First-principles data

r2SCAN+rVV10 predicts that V3Si (100) with a V2AlC (0001) overlayer has a work of interfacial separation of 4.92 J m-2, a shortest interfacial contact distance of 2.41 Å and a contact potential Vc of 0.452 eV. r2SCAN+rVV10 predicts that Pm-3m SrTl(100) on Cmcm BaZnOS(010) (remark: this method failed a lab check: work of separation) has a work of interfacial separation of 0.669 J m-2.